orthorhombic zinc germanium dinitride was studied in an optimally tuned hybrid (PBE-based), where its tuned fraction of short-range exact exchange equals 22.3 % and its Wannier spread Ω of the orbital used for tuning equals 1.44 Å².
CuAu-ordered copper aluminum selenide was studied in an optimally tuned hybrid (PBE-based), where its tuned fraction of short-range exact exchange equals 26.3 % and its Wannier spread Ω of the orbital used for tuning equals 3.11 Å².
K2Ga4O7 (P-31m) was studied in an optimally tuned hybrid (PBE-based), where its tuned fraction of short-range exact exchange equals 29.9 % and its Wannier spread Ω of the orbital used for tuning equals 1.08 Å².
Within an optimally tuned hybrid (PBE-based), Y3ScO6 (Ia-3) is found to have a tuned fraction of short-range exact exchange of 26.8 % and a Wannier spread Ω of the orbital used for tuning of 1.18 Å².
Within an optimally tuned hybrid (PBE-based), Li4OBr2 (I4/mmm) is found to have a tuned fraction of short-range exact exchange of 33.0 % and a Wannier spread Ω of the orbital used for tuning of 1.00 Å².
Cu2BeSnS4 (I-42m) was studied in an optimally tuned hybrid (PBE-based), where its tuned fraction of short-range exact exchange equals 25.5 % and its Wannier spread Ω of the orbital used for tuning equals 0.83 Å².
Within an optimally tuned hybrid (PBE-based), InGaSe2 (P3m1) is found to have a tuned fraction of short-range exact exchange of 25.1 % and a Wannier spread Ω of the orbital used for tuning of 2.85 Å².
Within an optimally tuned hybrid (PBE-based), cubic perovskite potassium metatantalate is found to have a tuned fraction of short-range exact exchange of 24.2 % and a Wannier spread Ω of the orbital used for tuning of 1.22 Å².